Q: What does DFT-LDA give for C₇H₆BrN₃O₄S₂ (space group P1, triclinic) (remark: doubtful)?
A: The electron effective mass m* is 4.15 m_e.

Task: estimate the BEEF-vdW result for Cd3ZnSe4 (space group R3m).
Answer: electron effective mass m* 0.06 m_e

Q: What does PET-OMat-S (machine-learned potential) give for Mo₄Ta₃Hf (space group P4/mmm, tetragonal)?
A: The polycrystalline shear modulus in the Voigt-Reuss-Hill approximation is 48.60 GPa, the E_VRH is 135.1 GPa, the elastic stiffness constant C11 is 265.2 GPa, the elastic stiffness constant C12 is 195.9 GPa, the elastic stiffness constant C13 is 150.0 GPa and the elastic stiffness constant C33 is 307.5 GPa.

Q: What does GGA-PBEsol give for La₄GeAsTe₂ (space group P2/m, monoclinic) (+0.5% biaxial strain parallel to (010))?
A: The atomic volume is 31.1 Å^3/atom.

Q: What does r2SCAN meta-GGA give for TlGaFe₆ (space group P4/mmm, tetragonal)?
A: The bulk modulus is 137 GPa.

Q: What does MACE-MPA-0 (machine-learned potential) give for AgTeS2 (space group Pmn21) (at 4 GPa)?
A: The atomic volume is 22.6 Å^3/atom.

Q: What does GGA-PBEsol give for Ga₄Co₆MoMn (space group I4/mmm, tetragonal)?
A: The atomic volume is 11.8 Å^3/atom.

Task: estimate the r2SCAN meta-GGA result for AuScCa (space group P6̄2m, hexagonal).
Answer: average DOS within approximately ±0.2 eV of the Fermi level 0.958 states/eV per atom

Task: estimate the GW (G₀W₀@r2SCAN) result for ordered In₀.₂Al₀.₈Sb (space group Imm2, orthorhombic).
Answer: calculated bandgap 1.68 eV

Task: estimate the HSE06 hybrid DFT result for HfBa₂O₄ (space group I4/mmm, tetragonal) (at 15 gigapascals) (remark: doubtful: two programs disagree under PBEsol).
Answer: bulk modulus 191 GPa

Experimentally, unstrained ZrO2 (tetragonal, P42/nmc) has a band gap of 5.8 eV.
Task: estimate the DFT-LDA result for ZrO2 (space group P42/nmc) (+0.75% shear strain between [100] and [001]).
Answer: calculated bandgap 3.97 eV

Task: estimate the rev-vdW-DF2 result for InSb₃S₂Te₄ (space group Pm, monoclinic) (-1% biaxial strain parallel to (001)) (remark: doubtful: the gap is so narrow that the bands may be crossed or inverted).
Answer: calculated smallest valence-to-conduction band gap at the same k-point 0.683 eV

Task: estimate the MS-PBEl result for RbCs₂AsF₆ (space group Fm3̄m, cubic).
Answer: calculated smallest valence-to-conduction band gap at the same k-point 4.832 eV

Task: estimate the PET-OMat-S (machine-learned potential) result for Fe₅Cr₃ (space group Cmmm, orthorhombic).
Answer: bulk modulus 115 GPa

Task: estimate the DFT-LDA result for C₁₀H₁₀F₆IN₂P (space group C2/m, monoclinic).
Answer: electron effective mass m* 2.49 m_e

Task: estimate the HSE06 hybrid DFT result for Ga₃AgPtPd₃La₂ (space group Cm, monoclinic).
Answer: average DOS within approximately ±0.4 eV of the Fermi level 0.433 states/eV per atom